Calculated properties

Task: estimate the r2SCAN result for FeNi2 (space group Pnma).
Answer: Fe 3d projected DOS at the Fermi level (states/eV per Fe atom) 0.44 and Ni 3d projected DOS at the Fermi level (states/eV per Ni atom) 0.46

Q: What does r2SCAN give for La2Au3Zn5 (space group Ibam)?
A: The bare Drude plasma energy is 3.45 eV, the lowest principal unscreened plasma frequency is 3.03 eV, the lowest plasmon excitation energy is 11.48 eV, the −ε′/ε″ (633 nm) is 0.79, the solar absorptance of an opaque sample is 31 % and the visible light transmittance of a 10 nm film is 33 %.

Task: estimate the r2SCAN+rVV10 result for SrAg2BiSb (space group P4/nmm).
Answer: formation enthalpy -0.47 eV/atom

Task: estimate the r2SCAN result for niobium tin carbide MAX phase.
Answer: V_zz(Nb) 2.01 ×10²¹ V/m², EFG asymmetry (Nb) 0.00, size of the Nb NMR quadrupolar coupling C_Q 15.5 MHz, frequency of the uppermost Nb NQR line 2.59 MHz, V_zz(Sn) -25.7 ×10²¹ V/m² and EFG asymmetry (Sn) 0.00

Task: estimate the r2SCAN result for CaYAg2 (space group P4/mmm).
Answer: shear modulus of elasticity 22.8 GPa, modulus of elasticity 60.2 GPa, ν 0.32, volumetric mass density 5.93 g/cm3, K 56.7 GPa and universal anisotropy 0.22

Task: estimate the r2SCAN result for Ca6O5F (space group C2/m).
Answer: V_zz(F) -0.09 ×10²¹ V/m² and EFG asymmetry (F) 0.04

Q: What does r2SCAN give for BiSc3(BO3)4 (space group R32)?
A: The dE_g/dP is 28.3 meV/GPa, the theoretical change in band gap per unit volumetric strain is -4.37 eV and the K is 155 GPa.

Task: estimate the r2SCAN result for Pr3Sn5 (space group Cmcm).
Answer: mean interband ε″ (800–2500 nm) 38

Q: What does r2SCAN give for Ti2OsPtSb2 (space group I-42d)?
A: The m*_DOS (electrons) is 1.6 m_e, the effective density of states at the conduction band edge at room temperature is 5.3e+19 per cm³, the E_CB2 − E_CB1 is 0.00 eV, the hole effective mass m_p* is 1.1 m_e, the valence band DOS mass is 3.9 m_e and the effective density of states at the valence band edge at room temperature is 1.9e+20 per cm³.

Task: estimate the r2SCAN+rVV10 result for La4PNTe2 (space group P2/m).
Answer: stiffness coefficient c11 124 GPa, stiffness coefficient c12 43.6 GPa, stiffness coefficient c13 56.3 GPa, stiffness coefficient c22 120 GPa, stiffness coefficient c23 56.0 GPa and stiffness coefficient c33 124 GPa

Q: What does r2SCAN+rVV10 give for C6H6CdINO3 (space group P-1)?
A: The dE_g/dP is -70.1 meV/GPa, the theoretical change in band gap per unit volumetric strain is 1.02 eV, the theoretical derivative of the smallest direct gap with respect to ln V is 0.86 eV and the K is 14.5 GPa.

Task: estimate the r2SCAN result for Sc2NiAs2 (space group P63/mmc).
Answer: lightness (L*) 71, a* -3, b* 0.00 and metric chroma C*_ab 3

Task: estimate the r2SCAN result for La2NiPd3Ga4 (space group P-4m2).
Answer: atomic volume 19.1 Å³ per atom

Task: estimate the r2SCAN result for Rh3ZnGa2 (space group P4/mmm).
Answer: reflectance at a wavelength of 450 nm 49 %, reflectance at a wavelength of 550 nm 49 %, reflectance at a wavelength of 633 nm 49 % and reflectance at a wavelength of 650 nm 49 %

Task: estimate the r2SCAN result for Ba2InOsO6 (space group Fm-3m).
Answer: size of the In NMR quadrupolar coupling C_Q 0.220 MHz, frequency of the uppermost In NQR line 0.037 MHz, V_zz(O) 9.43 ×10²¹ V/m², EFG asymmetry (O) 0.01, size of the O NMR quadrupolar coupling C_Q 5.84 MHz and frequency of the uppermost O NQR line 1.75 MHz

Q: What does r2SCAN give for ZrAu4In (space group Cmmm)?
A: The imaginary part of the interband dielectric function at 3 eV is 19 and the imaginary part of the interband dielectric function at 5 eV is 10.